DFT results

Crystal  Case  Method  Remark  Result
hydroxylated α-Al2O3(0001) with a bridging OH density of 15.3 nm⁻²  band of the C-C stretch of CH bonded to two C and Hf (mixed with the C-C stretch of CH bonded to two C; bend of CH bonded to two C and Hf; the 3rd highest in wavenumber of 4 such; one mode per cell) at the reacting site after the step O-H* + Hf(MeCp)2Me(OMe) → O-Hf(MeCp)2(OMe)* + CH4, 1.4 nm² supercell  DFT (PBEsol)  the product may have lower forms  average bond length for the stretching mode 1.446 angstrom
amorphous SiO2 with 4.1 OH per nm²  band of the Si-H stretch of SiH3 bonded to O (the higher in wavenumber of 2 such; one mode per cell) at the reacting site before the step O-H* + O-SiH3* → (O)2SiH2* + H2 (earlier: SiH3(NiPr2) binds at O-H and loses NiPr2 as HNiPr2), 1.5 nm² cell  r²SCAN+rVV10  one small patch, and a learned potential made the glass  average bond length for the stretching mode 1.478 angstrom; Cartesian harmonic force constant k coupling the two atoms along their bond 17.2 eV/Å²
otherwise H-covered Si(110)  band of the Si-H stretch of SiH bonded to Ge and two Si (one mode per cell) at the reacting site after the step Cl* + H* → HCl(g) (at two bonded surface atoms (Si-Cl and Ge-H)), 1.3 nm² cell  r²SCAN+rVV10  the product may have lower forms  average bond length for the stretching mode 1.497 angstrom; Cartesian harmonic force constant k coupling the two atoms along their bond 15.6 eV/Å²
AlN(0001) surface with 75% of the surface Al sites terminated by NH2 and 25% by NH3  band of the N-H stretch of hydrogen-bonded NH2 bonded to Al (3 modes per cell), 1.0 nm² supercell  DFT (PBEsol)  the slab has an unscreened polarization field  average bond length for the stretching mode 1.036 angstrom
Ge(110) slab with H atoms on the remaining surface sites  band of the Si-H stretch of SiH2 bonded to Ge and Si (2 modes per cell) at the reacting site after the step Si2H6(g) → Si2H5* + H* (at two bonded surface atoms (bare Ge and bare Ge)), 1.4 nm² supercell  r²SCAN+rVV10  the product may have lower forms  average bond length for the stretching mode 1.491 angstrom; Cartesian harmonic force constant k coupling the two atoms along their bond 16.1 eV/Å²
bare m-HfO2(-111)  band of the symmetric C-H stretch of CH3 bonded to Si (3 modes per cell) at the reacting site after the step SiMe3(NMe2) → SiMe3* + NMe2*, 1.3 nm² supercell  rev-vdW-DF2  the product may have lower forms  average bond length for the stretching mode 1.103 angstrom
β-Si3N4(0001) with NH2 and NH coverages of 6.0 and 6.0 nm⁻²  band of the antisymmetric C-H stretch of CH3 bonded to N (the higher in wavenumber of 2 such; 3 modes per cell) at the reacting site after the step N-H* + SiMe2(NMe2)2 → N-SiMe(NMe2)2* + CH4, 1.5 nm² supercell  DFT (PBEsol)  the product may have lower forms  average bond length for the stretching mode 1.103 angstrom
hydroxylated wurtzite ZnO(0001), with 5.6 bridging OH per nm²  band of the antisymmetric Mo-O stretch of O bonded to Mo and Zn (one mode per cell) at the reacting site after the step O-H* + MoO2Cl2 → O-MoO2Cl* + HCl, 1.1 nm² cell  DFT (PBEsol)  the slab has an unscreened polarization field; the product may have lower forms  average bond length for the stretching mode 1.787 angstrom
Ru(0001) with no preadsorbed species  band of the Ru-Mo stretch of Mo bonded to five F and three Ru (mixed with the skeletal bend at Mo bonded to five F and three Ru; motion of the slab's own bonds; one mode per cell) at the reacting site after the step MoF6 → MoF5* + F*, 1.0 nm² supercell  r²SCAN+rVV10  the product may have lower forms  average bond length for the stretching mode 2.263 angstrom; Cartesian harmonic force constant k coupling the two atoms along their bond 12.1 eV/Å²; contrib. of named motion to band 27 %
Mo(110), with half a layer of O in threefold hollows (2×1)  band of the antisymmetric Mo-O stretch of O bonded to three Mo (the lower in wavenumber of 2 such; 8 modes per cell), 1.1 nm² cell  DFT (PBEsol)  -  average bond length for the stretching mode 2.040 angstrom
hydrogen-terminated Si0.5Ge0.5(100) (2×1 reconstruction, one hydrogen atom at each end of every dimer)  band of the Hf-Si stretch of Si bonded to three Ge and Hf (mixed with the motion of the slab's own bonds; Hf-Cl stretch of Cl bonded to Hf; one mode per cell) at the reacting site after the step Si-H* + HfCl4 → Si-HfCl3* + HCl, 1.2 nm² supercell  DFT (PBEsol)  one random arrangement of the alloy; the product may have lower forms  average bond length for the stretching mode 2.637 angstrom